F-43m SiGe(110) on P-4m2 AlInP2(112) [zincblende (110)], fit 2 by r²SCAN+rVV10 (remark: not checked against measurements) → barrier height for holes going from the film to the substrate 0.87 eV, barrier height for electrons going from the substrate to the film -0.25 eV